Y$_3$Sc$_4$InN$_8$ [No. 6] by PET-OMat-S (machine-learned potential) → formation enthalpy -1.6 eV atom⁻¹